According to PBEsol+D3(BJ), Sr₂AuAs (space group No. 225) has a volume of 25.2 Å³ per atom.
According to PET-MAD-S 1.6 (machine-learned potential), BaLaI5 (space group C2/c) (remark: without LO-TO splitting) has a highest zone-center phonon frequency of 137 cm⁻¹.